Computed values

1. ZrPtSi [Pnma], free holes: HSE06 + spin-orbit coupling Seebeck coefficient S at T = 600 K and doping concentration 1e+18 cm⁻³ -18 μV K⁻¹, Seebeck coefficient S at T = 600 K and doping concentration 1e+19 cm⁻³ -17 μV K⁻¹, Seebeck coefficient S at T = 600 K and doping concentration 1e+20 cm⁻³ -1 μV K⁻¹, Seebeck coefficient S at T = 600 K and doping concentration 1e+21 cm⁻³ 66 μV K⁻¹
2. Sr<sub>2</sub>Cu<sub>2</sub>ZnO<sub>2</sub>Se<sub>2</sub> [I4/mmm], free holes: HSE06 + spin-orbit coupling Seebeck coefficient S at T = 600 K and doping concentration 1e+18 cm⁻³ 648 μV K⁻¹, Seebeck coefficient S at T = 600 K and doping concentration 1e+19 cm⁻³ 451 μV K⁻¹, Seebeck coefficient S at T = 600 K and doping concentration 1e+20 cm⁻³ 261 μV K⁻¹, Seebeck coefficient S at T = 600 K and doping concentration 1e+21 cm⁻³ 107 μV K⁻¹